tetragonal Br2Cs2F4Ge in I4/mmm by HSE12s => me* 0.56 m0
cubic Ag3Br4Cs in Pm-3m by r2SCAN => me* 0.26 m0
hexagonal AgRbS in P6_3/mmc by PBEsol+D3(BJ) => me* 0.11 m0
tetragonal AsBeNa in P4/nmm by PBEsol (remark: doubtful) => me* 0.34 m0
monoclinic BiLaRb2Se4 in P2/m by r2SCAN (remark: doubtful) => me* 0.36 m0
triclinic ordered Al1.5In0.5SSe2 in P1 by LDA => me* 0.20 m0
trigonal Bi2Cl2STe in P3m1 by r²SCAN+D3(BJ)-ATM => me* 0.55 m0
rock-salt SrO in Fm-3m, at 12 GPa by r2SCAN => me* 0.48 m0 [measured: SrO (Fm-3m) at ambient pressure: electron mass = 0.77 m_e (polaron, Hall mobility)]
Ba2RuTlO6 in Fm-3m by r2SCAN (remark: not the ground state; doubtful: the gap is so narrow that the bands may be inverted) => me* 0.23 m0
monoclinic BaBi2O4S2 in C2 by TASK => me* 0.49 m0
rhombohedral MoO6TiV2 in R3 by LDA+U (remark: doubtful) => me* 5.18 m0
rhombohedral AgFe2IO6 in R3 by PBEsol (remark: doubtful: two programs disagree under PBEsol) => me* 3.78 m0
orthorhombic InN6Sc5 in Pmmm by PBEsol (remark: doubtful) => me* 0.24 m0
monoclinic ordered Al0.5Ga0.5TaO4 in Cm by PBEsol (remark: doubtful) => me* 1.33 m0
monoclinic At3Ca5P3Sr in Cm by PBEsol (remark: doubtful) => me* 0.45 m0
orthorhombic Bi2LaO4Se2Y in Amm2 by MVS => me* 0.32 m0